DFT results

Task: estimate the PBE result for hafnium germanate in Cmmm.
Answer: transverse sound velocity vt of the polycrystalline aggregate 3.772 km/s and elastic-constant Debye temperature TD 557.6 K

Q: What does LDA give for ordered ZnS0.5Se0.5 in P3m1 ((0001) biaxial strain, ε∥ = +1.5%, ε⊥ = 0)?
A: The static dielectric constant is 9.6.